Simulation summary

r2SCAN meta-GGA gives orthorhombic CuBa2Si in Amm2, No. 38 a colour CIELAB (L*) of 72, a colour CIELAB (a*) of 0.00, a colour CIELAB (b*) of 0.00 and a colour CIELAB (C*) of 0.00.
r2SCAN meta-GGA gives tetragonal Ga12AuCa2 in P4/mmm, No. 123 a colour CIELAB (L*) of 82, a colour CIELAB (a*) of -1, a colour CIELAB (b*) of -3 and a colour CIELAB (C*) of 3.
r2SCAN meta-GGA gives orthorhombic AuPtZr in Cmcm, No. 63 a colour CIELAB (L*) of 73, a colour CIELAB (a*) of -3, a colour CIELAB (b*) of -3 and a colour CIELAB (C*) of 4.
r2SCAN meta-GGA gives tetragonal NiLaAsO in P4/nmm, No. 129 a colour CIELAB (L*) of 62, a colour CIELAB (a*) of 1, a colour CIELAB (b*) of 0.00 and a colour CIELAB (C*) of 1.
r2SCAN meta-GGA gives Y2Cu7In3 in P2/m a colour CIELAB (L*) of 74, a colour CIELAB (a*) of 9, a colour CIELAB (b*) of -1 and a colour CIELAB (C*) of 9.
r2SCAN meta-GGA gives SnGe in F-43m a colour CIELAB (L*) of 71, a colour CIELAB (a*) of 4, a colour CIELAB (b*) of -2 and a colour CIELAB (C*) of 4.
r2SCAN meta-GGA gives Chevrel phase Mo6CaSe8 a colour CIELAB (L*) of 71, a colour CIELAB (a*) of -6, a colour CIELAB (b*) of 3 and a colour CIELAB (C*) of 6.
r2SCAN meta-GGA gives monoclinic Ni2Sc2Si in C2/c, No. 15 a colour CIELAB (L*) of 75, a colour CIELAB (a*) of 3, a colour CIELAB (b*) of 1 and a colour CIELAB (C*) of 3.
r2SCAN meta-GGA predicts that IrPt2 in I4/mmm has a colour CIELAB (L*) of 90, a colour CIELAB (a*) of 0.00, a colour CIELAB (b*) of 2 and a colour CIELAB (C*) of 2.
r2SCAN meta-GGA gives Pd2AgAl8 in C2/m a colour CIELAB (L*) of 84, a colour CIELAB (a*) of -1, a colour CIELAB (b*) of -2 and a colour CIELAB (C*) of 2.
r2SCAN meta-GGA gives Zr3Ag2In4 in C2/m a colour CIELAB (L*) of 72, a colour CIELAB (a*) of 3, a colour CIELAB (b*) of 0.00 and a colour CIELAB (C*) of 3.
r2SCAN meta-GGA predicts that orthorhombic ZrGe3 in Cmcm, No. 63 has a colour CIELAB (L*) of 82, a colour CIELAB (a*) of -1, a colour CIELAB (b*) of 1 and a colour CIELAB (C*) of 2.
r2SCAN meta-GGA gives Hf6C2N3 in P-31m a colour CIELAB (L*) of 72, a colour CIELAB (a*) of 0.00, a colour CIELAB (b*) of 5 and a colour CIELAB (C*) of 5.
r2SCAN meta-GGA predicts that tetragonal Sn2MgSc in I4/mmm, No. 139 has a colour CIELAB (L*) of 83, a colour CIELAB (a*) of 2, a colour CIELAB (b*) of -4 and a colour CIELAB (C*) of 4.
r2SCAN meta-GGA predicts that tetragonal Al3Pd4La2Ca in P-4m2, No. 115 has a colour CIELAB (L*) of 79, a colour CIELAB (a*) of -3, a colour CIELAB (b*) of 17 and a colour CIELAB (C*) of 17.
r2SCAN meta-GGA gives tetragonal Zn4Au in I4/m, No. 87 a colour CIELAB (L*) of 92, a colour CIELAB (a*) of 0.00, a colour CIELAB (b*) of 2 and a colour CIELAB (C*) of 2.
r2SCAN meta-GGA predicts that cubic Be22W in Fd-3m, No. 227 has a colour CIELAB (L*) of 81, a colour CIELAB (a*) of -2, a colour CIELAB (b*) of 7 and a colour CIELAB (C*) of 8.
r2SCAN meta-GGA predicts that hexagonal MoScC2 in P6_3/mmc, No. 194 has a colour CIELAB (L*) of 73, a colour CIELAB (a*) of 1, a colour CIELAB (b*) of 5 and a colour CIELAB (C*) of 5.
r2SCAN meta-GGA predicts that tetragonal RhMgGe4 in I4/mcm, No. 140 has a colour CIELAB (L*) of 80, a colour CIELAB (a*) of 2, a colour CIELAB (b*) of -1 and a colour CIELAB (C*) of 2.
r2SCAN meta-GGA gives tetragonal AuYBa in P4/nmm, No. 129 a colour CIELAB (L*) of 73, a colour CIELAB (a*) of 1, a colour CIELAB (b*) of -4 and a colour CIELAB (C*) of 4.
r2SCAN meta-GGA predicts that trigonal SrAlP2O8 in P-3m1, No. 164 has a colour CIELAB (L*) of 21, a colour CIELAB (a*) of -1, a colour CIELAB (b*) of 6 and a colour CIELAB (C*) of 7.
r2SCAN meta-GGA predicts that monoclinic GaRuCa4 in C2/c, No. 15 has a colour CIELAB (L*) of 78, a colour CIELAB (a*) of 2, a colour CIELAB (b*) of 2 and a colour CIELAB (C*) of 3.
r2SCAN meta-GGA predicts that hexagonal Ta3B2S in P6_3/mmc, No. 194 has a colour CIELAB (L*) of 75, a colour CIELAB (a*) of -1, a colour CIELAB (b*) of 5 and a colour CIELAB (C*) of 5.
r2SCAN meta-GGA predicts that hexagonal TlPdSm in P-62m, No. 189 has a colour CIELAB (L*) of 77, a colour CIELAB (a*) of 3, a colour CIELAB (b*) of 3 and a colour CIELAB (C*) of 5.